When trigonal WMoSeTeS2 (P3m1) is calculated with r2SCAN+rVV10, the mixing energy relative to WMoSeTe3 and WMoSeS3 in the P3m1 structure is 19.10 meV/atom.